Simulation summary

r2SCAN+rVV10 predicts that o'-diphosphorus pentoxide (Pnma, no. 62) has a net magnetization of 0.00 Bohr magnetons per atom.

r2SCANh predicts that Ca7AlMo8O32 (P1) has an average volume per atom of 12.6 Å³/atom.

HSE predicts that Hg2Sn3Se8 (C2/m) has a calculated smallest direct gap of 0.92 eV.

r²SCAN predicts that the (0001) surface of rhombohedral C₃Hf₅Sn₂ (R3̄m, no. 166) has a γ_surf of 1.92 J m-2.

G₀W₀@r2SCAN (with r2SCAN's spin-orbit coupling added) gives Cd2ZnTe3 (Cc) a calculated minimum direct band gap (G0W0+SOC) of 1.74 eV and a calculated ΔE_g (direct minus fundamental, SOC-corrected G0W0) of 0.00 eV.

r²SCAN gives hexagonal Rh₃Y (P6₃/mmc, no. 194) (remark: +2.30 eV on another face) an E_ads(C) − E_ads(O) (r2SCAN) of 3.29 eV.

r2SCAN+rVV10 predicts that a neutral Mg vacancy in Li6Ba2Mg (C2/m) has a change in total supercell magnetisation on introducing a vacancy of 0.00 Bohr magnetons.

r2SCAN+rVV10 gives D022-scandium trialuminide (I4/mmm, no. 139) an average volume per atom of 17.5 Å³/atom.